First-principles data

Cu-Ni-Sn compound Cu2NiSn (Pm); DFT (PBEsol); minimum distance from Cu to its nearest neighbors 2.539 Å; largest Cu–ligand distance in the first coordination shell 2.853 Å
ordered W0.5Mo0.5 (Pmm2), ε = +2.4% along [010], all other strain components zero; EAM (force field); strain energy 13.10 meV per atom; uniaxial tensile stress (negative in compression) 10.86 GPa
magnesium aluminum hafnium oxide (MgAl2HfO6) (P4/mmm); DFT (PBEsol) (remark: without LO-TO splitting); maximum zone-center phonon frequency (no LO-TO splitting) 888 cm⁻¹
ordered Hg0.5Zn0.5Se (P-4m2); PET-OMat-S (machine-learned potential) (remark: doubtful: it includes the strain energy of another functional's geometry); E − E(P-3m1) -126.7 meV per atom